Computed values

When TiPtSe2Te2 (P3m1) is calculated with HSE06+D3(BJ) (remark: doubtful: it includes the strain energy of another functional's geometry), the formation enthalpy is -0.70 eV/atom.
We ran optB88-vdW on Ti3Ni3PtBi4 (Cm) (remark: doubtful: it includes the strain energy of another functional's geometry) and found that its formation enthalpy is -0.25 eV/atom.
We ran HSE06 on RbPbI3 (R-3c) and found that its formation enthalpy is -1.16 eV/atom.
We ran r²SCAN+rVV10 on PdSiS2Te (C2/m) and found that its formation enthalpy is -0.51 eV/atom.
We ran SevenNet-l3i5 (machine-learned potential) on HfTiVTe6 (P3m1) (remark: doubtful: it includes the strain energy of another functional's geometry) and found that its formation enthalpy is -0.61 eV/atom.
We ran OFR2 on Ta6PdSn (P3) (remark: doubtful: it includes the strain energy of another functional's geometry) and found that its formation enthalpy is -0.07 eV/atom.
When Ni2RhAl4 (R-3m) is calculated with PBEsol, the formation enthalpy is -0.75 eV/atom.
We ran HSE06 on Y4PdAu2Zn (R-3m) and found that its formation enthalpy is -0.81 eV/atom.